Calculated properties

With HSE06 hybrid DFT, we obtain for Ba1 Ga3 Mg1 (I-4m2) an elastic stiffness c33 of 81.21 GPa, an elastic stiffness c44 of 46.14 GPa, an isotropic Poisson ratio (VRH) of 0.189, a longitudinal sound velocity v$_{l}$ (polycrystalline) of 4.229 km s⁻¹, an aggregate shear-wave velocity V$_{S}$ of 2.620 km s⁻¹ and a θ$_{D}$^el of 298.7 K.